{"formula": "underdense amorphous InGaZnO₄ of density 5.53 g/cm³", "case": "9 O atoms (those within 4 Å of the defect) at interstitial H (charge -1; as H on metal; nearest metals Zn at 1.6 Å, In at 2.0 Å, Zn at 3.2 Å, Zn at 3.3 Å and In at 3.7 Å)", "xc": "r2SCAN", "remark": "not checked against measurements; a learned potential made the glass; usually not the lowest form at this charge; without the cell's charged background, about 0.2 eV higher per unit of positive charge", "mean initial-state O 1s binding-energy shift (relative to the same atoms without the defect) [eV]": -0.23}
{"formula": "amorphous In-Ga-Zn-O (In:Ga:Zn = 4:2:3)", "case": "13 O atoms (those within 4 Å of the defect) at an O vacancy holding one H (charge +1; as H on metal; the missing O was bonded to 3 In; nearest metals In at 2.0 Å, In at 2.2 Å, In at 2.2 Å, Ga at 3.0 Å and Zn at 3.1 Å)", "xc": "r2SCAN", "remark": "not checked against measurements; a learned potential made the glass; without the cell's charged background, about 0.2 eV higher per unit of positive charge", "mean initial-state O 1s binding-energy shift (relative to the same atoms without the defect) [eV]": 0.19}